DFT (PBE) run on PbZrS3 (No. 62) finished: computed Eg^dir = 1.360 eV
hybrid DFT (HSE06) run on villiaumite (NaF) finished: computed Eg^dir = 8.663 eV; vs experimental value: band gap 11.5 eV (approximate value)